Calculated properties

Crystal; Symmetry; System; Theory; Orientationally averaged κph at T = 150 K from the BTE with HSE06 force constants [W m-1 K-1]; Lowest directional lattice thermal conductivity at 150 K from the Boltzmann transport equation with HSE06 [W m-1 K-1]; Lattice thermal conductivity anisotropy ratio κ_max/κ_min at 150 K (BTE, HSE06); avg. phonon linewidth/frequency (150 K, BTE, HSE06) [%]; κC/(κP + κC) at 150 K (phonon BTE, HSE06) [%]
LaBO3; Pnma; temperature: 150; Boltzmann equation in the hybrid HSE06; 6.65; 6.30; 1.09; 1.37; 2.90